First-principles data

Within HSE06 (partly with r2SCAN force constants) + T-matrix and Boltzmann transport, Li_Si in 3C-silicon carbide (neutral defect with 3 unpaired electrons, concentration 1 × 10²⁰ cm⁻³) (remark: the same calculation in r2SCAN missed its lab check; leaves out scattering by the defect's spin or reorientation; may not be converged in the phonon mesh; the change in the bonds probably reaches beyond the atoms calculated; from a small supercell, whose images affect the defect strongly) is found to have a suppression of the phonon thermal conductivity at 300 K of 57 % and an increase in thermal resistivity at 300 K of 2.4 m K/kW.